We ran r2SCAN on an O atom (bonded to 3 In; 3.49 Å from the defect) at an O vacancy (charge +2; the missing O was bonded to 3 In and 1 Zn; nearest metals In at 2.4 Å, In at 2.6 Å, Zn at 2.8 Å, In at 3.2 Å and Zn at 3.3 Å) in amorphous InGaZnO4 of low density (5.24 g/cm³) (remark: such values missed their lab check; a learned potential made the glass; includes a lasting rearrangement of the glass) and found that its ¹⁷O C_Q is 5.97 MHz and its EFG asymmetry parameter η is 0.43.